Simulation summary

- low-density amorphous InGaZnO4 (5.53 g/cm³), O atom (bonded to 2 In, 1 Ga and 1 Zn; 3.53 Å from the defect) at an O vacancy (charge +2; the missing O was bonded to 2 In and 2 Zn; nearest metals In at 2.0 Å, Zn at 2.5 Å, In at 2.6 Å, Zn at 3.1 Å and Zn at 3.3 Å): HSE06 on r2SCAN geometries (remark: such values missed their lab check; a learned potential made the glass; includes a lasting rearrangement of the glass) quadrupole coupling C_Q of ¹⁷O -1.62 MHz